Calculated properties

1. Gd3Al (Pm-3m, no. 221): r2SCAN meta-GGA ρ 7.45 g/cc, formation energy ΔEcp relative to the most competing phases 37 meV atom⁻¹, E_coh 4.14 eV atom⁻¹, density of states at the Fermi level 0.67 per eV per atom
2. MgTiF6 (R-3): r2SCAN meta-GGA magnetic moment 0.00 μ_B/atom
3. LiAlZrO4(110) (Imma, no. 74): r2SCAN meta-GGA VBM depth below vacuum 5.80 eV
4. Pb15MgTe16 (Im-3m, no. 229): r²SCAN, harmonic lowest optical phonon frequency ω_opt(Γ) in r2SCAN (< 0 if imaginary) 12 1/cm, highest zone-centre mode frequency from r²SCAN, neglecting LO–TO splitting 128 1/cm, lowest cell-doubling phonon frequency (r2SCAN, negative if imaginary) 18 1/cm, r2SCAN most negative phonon frequency (0 if no imaginary modes) 0 1/cm, r²SCAN maximum phonon frequency ω_max 139 1/cm, r2SCAN phonon frequency averaged over all modes 66 1/cm
5. CaPdCd (Pnma): r2SCAN meta-GGA E_form -0.63 eV atom⁻¹
6. LaAg3S3 (R-3, no. 148), carriers: electrons: HSE06 with spin-orbit coupling where it matters, over all directions effective mass of electrons 0.28 m₀
7. Sr2Mg7(11-29) (R-3m, no. 166): r2SCAN meta-GGA surface energy per unit area 0.67 J m⁻²
8. Y2SeS (R3m, no. 160): GGA-PBEsol bulk modulus B0 93 GPa
9. SrCu(0001) (P63/mmc, no. 194): the study of adsorption in the RPA (on RPBE's orbitals and structures) RPA energy of CO bound to a single surface atom minus that at its lowest-energy other site 0.19 eV
10. CaNi2Cu3 (P6/mmm, no. 191): r2SCAN meta-GGA mean energy for a set of vacant lattice sites 1.47 eV
11. BaZrN2 (P4/nmm, no. 129): DD-r²SCANH with spin-orbit coupling DD-r²SCANH Eg(min. direct) − Eg(fundamental) 0.00 eV
12. BiIn24As7O56 (C2): r2SCAN meta-GGA atomic volume 11.5 Å³/atom